cesium indium ruthenium hydride (CsInRuH₆) (No. 149) | HSE06 | conduction-band effective mass 1.33 mₑ
lithium silver chloride (Li₄AgCl₅) (No. 166) | r2SCAN | conduction-band effective mass 0.75 mₑ
TlIn₄IBr₄ (No. 44) | r2SCAN (remark: doubtful) | conduction-band effective mass 0.29 mₑ
BaTiP₂O₈ (No. 164) | HSE06 (remark: doubtful) | conduction-band effective mass 1.22 mₑ
Rb₂CaCl₂I₂ (No. 139) | LAK | conduction-band effective mass 0.35 mₑ
ordered Cs₁.₅Rb₀.₅Te (No. 115) | PBEsol+D3(BJ) | conduction-band effective mass 0.31 mₑ
Mg3Zn4Te7 (R3m) | HSE06 | conduction-band effective mass 0.14 mₑ
MgAlSiN3 (P21) | HSEsol | conduction-band effective mass 0.35 mₑ
Mg4STe3 (P3m1) | MS1 | conduction-band effective mass 0.28 mₑ
cesium strontium mercury chloride (Cs₂SrHgCl₆) (No. 225) | PBEsol | conduction-band effective mass 0.41 mₑ
Ba₂Sr₂Ti₂Se₇S (No. 1) | r2SCAN | conduction-band effective mass 1.40 mₑ
BeCdSSe (Pmm2) | LDA | conduction-band effective mass 0.18 mₑ